DFT results

| Crystal | Space group | System | Functional | Remark | Result |
|---|---|---|---|---|---|
| CdSiP2 | I-42d, no. 122 | palladium on the cadmium site, 1 in every 10 substituted | SCAN+rVV10 | - | calculated energy gap between occupied and unoccupied states 0.547 eV |
| ZnCd4Se2Te3 | C2, no. 5 | antimony on the tellurium site (site 3 of 3), 1 in every 9 substituted | DFT-HSE06 | - | calculated energy gap between occupied and unoccupied states 0.212 eV; net spin magnetic moment per cell 1 μ_B; maximum spin magnetic moment on a single atom 0.238 μ_B |
| MgB7 | C2/m, no. 12 | tellurium on the magnesium site (12-fold site), 1 in every 8 substituted | rMS-RPBEl | doubtful | calculated energy gap between occupied and unoccupied states 0.080 eV |
| ZnCdO2 | P3m1, no. 156 | - | DFT-PBEsol | - | calculated energy gap between occupied and unoccupied states 0.000 eV |
| SnPb3Se4 | Cmmm, no. 65 | bismuth on the lead site (site 2 of 2), 8.33% Bi-doped | DFT-r2SCAN | - | calculated energy gap between occupied and unoccupied states 0.000 eV |
| GaIn7As7Sb | Cm, no. 8 | neutral native gallium interstitial, calculated in a cell of 32 atoms | BEEF-vdW | - | calculated energy gap between occupied and unoccupied states 0.000 eV |
| SnGe2Si4 | R3m, no. 160 | neutral missing silicon atom (site 5 of 8), calculated in a cell of 42 atoms | DFT-HSE06 | doubtful: a label or description may not fit the structure that was computed | calculated energy gap between occupied and unoccupied states 0.000 eV |
| GaIn3P2As2 | P-4m2, no. 115 | neutral missing phosphorus atom (next to 2 Ga and 2 In), calculated in a cell of 32 atoms | DFT (LDA) | - | calculated energy gap between occupied and unoccupied states 0.000 eV |
| scheelite VScO4 | - | nickel on the vanadium site, 1 in every 4 substituted | DFT-HSE06 | - | calculated energy gap between occupied and unoccupied states 1.232 eV; net spin magnetic moment per cell 3 μ_B; maximum spin magnetic moment on a single atom 1.358 μ_B |
| CrSr2N3 | P-1, no. 2 | lanthanum on the strontium site (site 1 of 2), 1 in every 12 substituted | DFT-HSE06 | - | calculated energy gap between occupied and unoccupied states 0.000 eV |
| VRbBr3 | P63/mmc, no. 194 | neutral missing rubidium atom, calculated in a cell of 30 atoms | DFT-PBEsol | - | calculated energy gap between occupied and unoccupied states 0.000 eV |
| hexagonal WSi2 | - | arsenic on the silicon site, 5.56% As-doped | GAM | - | calculated energy gap between occupied and unoccupied states 0.000 eV |
| AlBa | R-3m, no. 166 | silicon on the aluminum site, 1 in every 14 substituted | DFT-PBEsol | - | calculated energy gap between occupied and unoccupied states 0.000 eV |
| In4NP2As | Pm, no. 6 | neutral arsenic on the nitrogen site, calculated in a cell of 32 atoms | DFT-HSE06 | - | calculated energy gap between occupied and unoccupied states 0.035 eV |
| Al3In2P4Sb | Cm, no. 8 | neutral native phosphorus interstitial, calculated in a cell of 30 atoms | DD-RSH-CAM | - | calculated energy gap between occupied and unoccupied states 0.811 eV; net spin magnetic moment per cell 1 μ_B; maximum spin magnetic moment on a single atom 0.238 μ_B |
| CdHgSe2 | I-42d | As substituting for Se, 1 in 16 | DFT (LDA) | - | calculated energy gap between occupied and unoccupied states 0.000 eV |